Computed values

* NbSe2 (P63/mmc), free-standing 2D crystal, 1 layer: LDA work function 5.2 eV
* Pd4Se (001) surface (P-421c), 11.3 Å film: PBEsol surface energy 1.4 J/m²